{"compound": "PbPdTi6", "space_group": "Pm-3, cubic", "method": "WC", "remark": "doubtful: the average over energy may be far from the value at the Fermi level itself, and can even change the other way", "electronic DOS in a window of about ±0.2 eV centered on the Fermi energy [states/eV per atom]": 1.090}
{"compound": "Sc2AgRbS4", "space_group": "P-6m2, hexagonal", "method": "DSH", "computed band-gap energy [eV]": 3.38}
{"compound": "Sn4Cd2Se5Te", "space_group": "P3m1, trigonal", "method": "DFT (PBEsol)", "ΔEf [eV per atom]": -0.41}
{"compound": "AgP2 (silver diphosphide)", "space_group": "P2_1/c, monoclinic", "method": "LC-ωPBE", "computed band-gap energy [eV]": 5.67}
{"compound": "GaAuNiLa", "space_group": "R3m, rhombohedral", "method": "r2SCAN+rVV10", "V/N [Å³ per atom]": 20.2}
{"compound": "ScSi2 (scandium disilicide)", "space_group": "P6/mmm, hexagonal", "system": "in the YSi2 lattice", "method": "PBEsol+SOC", "electronic DOS in a window of about ±0.2 eV centered on the Fermi energy [states/eV per atom]": 0.665}
{"compound": "ZrHfCSe", "space_group": "P-6m2, hexagonal", "method": "HSE06 hybrid DFT", "computed band-gap energy [eV]": 0.00}
{"compound": "Al5As3Bi2", "space_group": "R3m, rhombohedral", "method": "MACE-MPA-0 (machine-learned potential)", "bulk modulus [GPa]": 56}